Calculated properties

Q: What does r²SCAN give for the zinc beryllium oxide ZnBe3O4 in I-42m?
A: The max. thickness-shear k² is 0.7 %, the maximum clamped-film piezoelectric constant e_31,f is 0.30 C m⁻² and the max. energy harvesting FoM is 1.3 GPa.

Task: estimate the r2SCAN+rVV10 and r2SCAN result for the lanthanum gallium selenide LaGaSe2 in Cm.
Answer: max. thickness-shear k² 1.3 %, maximum clamped-film piezoelectric constant e_31,f 0.47 C m⁻² and max. energy harvesting FoM 1.1 GPa

Q: What does r²SCAN give for Ca3C3Se in P-6m2?
A: The max. thickness-shear k² is 14.3 %, the maximum clamped-film piezoelectric constant e_31,f is 1.06 C m⁻² and the max. energy harvesting FoM is 9.9 GPa.

Task: estimate the r2SCAN+rVV10 and r2SCAN result for C2H9Ag2N2S3Sb in Pc.
Answer: max. thickness-shear k² 2.6 %, maximum clamped-film piezoelectric constant e_31,f 0.21 C m⁻² and max. energy harvesting FoM 0.5 GPa

Q: What does r²SCAN give for the calcium bismuth oxide Ca4Bi6O13 in Amm2?
A: The max. thickness-shear k² is 4.6 %, the maximum clamped-film piezoelectric constant e_31,f is 0.80 C m⁻² and the max. energy harvesting FoM is 5.2 GPa.

Task: estimate the r²SCAN result for Zn2Sr2O2TeS in P3m1.
Answer: max. thickness-shear k² 4.9 %, maximum clamped-film piezoelectric constant e_31,f 0.47 C m⁻² and max. energy harvesting FoM 2.3 GPa

Task: estimate the r²SCAN result for BaSrY4O8 in Pmc21.
Answer: max. thickness-shear k² 0.3 %, maximum clamped-film piezoelectric constant e_31,f 0.29 C m⁻² and max. energy harvesting FoM 0.44 GPa

Task: estimate the r²SCAN result for Na3POS3 in Cmc21.
Answer: max. thickness-shear k² 4.6 %, maximum clamped-film piezoelectric constant e_31,f 0.30 C m⁻² and max. energy harvesting FoM 1.7 GPa

Task: estimate the r²SCAN result for the Zr-Ni-Bi compound Zr3Ni4Bi4 in I-42m.
Answer: max. thickness-shear k² 0.2 %, maximum clamped-film piezoelectric constant e_31,f 0.18 C m⁻² and max. energy harvesting FoM 0.15 GPa

Task: estimate the r2SCAN+U and HSE06 result for PbFe3(PO4)(SO4)(OH)6 in R3m.
Answer: max. thickness-shear k² 1.2 %, maximum clamped-film piezoelectric constant e_31,f 0.41 C m⁻² and max. energy harvesting FoM 0.82 GPa

Task: estimate the r²SCAN result for ST12 germanium.
Answer: max. thickness-shear k² 0.1 %, maximum clamped-film piezoelectric constant e_31,f 0.20 C m⁻² and max. energy harvesting FoM 0.17 GPa

Q: What does r2SCAN+rVV10 and r2SCAN give for Al2SiTe in I-42d?
A: The max. thickness-shear k² is 0.6 %, the maximum clamped-film piezoelectric constant e_31,f is 0.17 C m⁻² and the max. energy harvesting FoM is 0.3 GPa.

Q: What does r2SCAN+rVV10 and r2SCAN give for Ag2GeTeS2 in Imm2?
A: The max. thickness-shear k² is 4.9 %, the maximum clamped-film piezoelectric constant e_31,f is 0.34 C m⁻² and the max. energy harvesting FoM is 1.1 GPa.

Task: estimate the r²SCAN result for ZrIrSb in F-43m.
Answer: max. thickness-shear k² 0.4 %, maximum clamped-film piezoelectric constant e_31,f 0.29 C m⁻² and max. energy harvesting FoM 0.45 GPa

Task: estimate the r2SCAN+U and HSE06 result for strontium cobalt vanadate (SrCo2V2O8) in I41cd.
Answer: max. thickness-shear k² 1.9 %, maximum clamped-film piezoelectric constant e_31,f 0.12 C m⁻² and max. energy harvesting FoM 0.13 GPa

Q: What does r²SCAN give for the zinc beryllium selenide ZnBe3Se4 in P-43m?
A: The max. thickness-shear k² is 0.7 %, the maximum clamped-film piezoelectric constant e_31,f is 0.18 C m⁻² and the max. energy harvesting FoM is 0.4 GPa.

Q: What does r²SCAN give for VNaO2F2 in P21?
A: The max. thickness-shear k² is 16.1 %, the maximum clamped-film piezoelectric constant e_31,f is 1.13 C m⁻² and the max. energy harvesting FoM is 12.0 GPa.

Q: What does PBEsol+U give for the strontium rhodium ruthenium oxide SrRhRuO6 in P312?
A: The max. thickness-shear k² is 0.9 %, the maximum clamped-film piezoelectric constant e_31,f is 0.56 C m⁻² and the max. energy harvesting FoM is 1.0 GPa.

Task: estimate the r²SCAN result for sulvanite-type copper tantalum selenide.
Answer: max. thickness-shear k² 1.0 %, maximum clamped-film piezoelectric constant e_31,f 0.14 C m⁻² and max. energy harvesting FoM 0.3 GPa

Q: What does r2SCAN and HSE06 give for MnGa2S4 in I-4?
A: The max. thickness-shear k² is 0.9 %, the maximum clamped-film piezoelectric constant e_31,f is 0.20 C m⁻² and the max. energy harvesting FoM is 0.5 GPa.

Q: What does r2SCAN+rVV10 and r2SCAN give for ordered Mg0.2Hg0.8S in I-4m2?
A: The max. thickness-shear k² is 11.2 %, the maximum clamped-film piezoelectric constant e_31,f is 0.77 C m⁻² and the max. energy harvesting FoM is 3.8 GPa.

Task: estimate the r2SCAN+U and PBEsol+U result for copper iron tin sulfide (Cu2FeSnS4) in P-42m.
Answer: max. thickness-shear k² 0.3 %, maximum clamped-film piezoelectric constant e_31,f 0.13 C m⁻² and max. energy harvesting FoM 0.1 GPa

Task: estimate the r²SCAN result for Ti3Ni4Bi2Sb2 in I-42m.
Answer: max. thickness-shear k² 1.5 %, maximum clamped-film piezoelectric constant e_31,f 0.54 C m⁻² and max. energy harvesting FoM 1.2 GPa